Density, by material and method

La3CuSnSe7 (P63)
- calculated, r2SCAN: 5.973 g/cm³
- calculated, HSE06: 6.018 g/cm³
- calculated, r2SCAN+rVV10: 6.09 g/cm³
- experiment: 6.1208 g/cm³ (hexagonal, calculated from X-ray cell)

Sr2SiO4 (Pnma)
- calculated, r2SCAN: 3.96 g/cm³
- calculated, HSE06: 3.95 g/cm³
- experiment: 4.5 g/cm³ (orthorhombic, 298 K)
- experiment: 4.506 g/cm³ (orthorhombic)

ZrS2 (P-3m1)
- calculated, HSE06+D3: 4.02 g/cm³
- calculated, vdW-DF-cx: 3.89 g/cm³
- calculated, PBE+D3(BJ): 3.946 g/cm³
- experiment: 3.87 g/cm³ (C6 (CdI2 type), 298 K)
- experiment: 3.82 g/cm³ (pycnometry)
- experiment: 3.78 g/cm³

SrGa2As2 (P2/m)
- calculated, r2SCAN: 5.13 g/cm³
- calculated, r2SCAN+rVV10: 5.2 g/cm³
- calculated, HSE06: 5.11 g/cm³
- experiment: 5.175 g/cm³ (monoclinic, 200 K, X-ray density)